Calculated properties

Within r²SCAN, near-interfacial V_O in an amorphous Al₂O₃/InGa₃Zn₂O₈ bilayer, both layers amorphous (4.2 Å deep in the a-Al₂O₃ layer measured from interface 1, bonded to 4 Al) (remark: one site in one model; one charge is only metastable; the same calculation in HSE06 missed its lab check) is found to have a transition level above valence band of amorphous InGa3Zn2O8 (+1/0) of 2.44 eV.
Within HISS, near-interfacial V_O in an amorphous HfO₂/InGa₃Zn₂O₈ bilayer, both layers amorphous (0.9 Å deep in the a-HfO₂ layer measured from interface 2, bonded to 2 Hf and 1 Zn) (remark: one site in one model; a metastable level in HSE06; not converged with the cell's size; the same calculation in HSE06 missed its lab check) is found to have a transition level above valence band of amorphous InGa3Zn2O8 (+1/0) of 3.61 eV.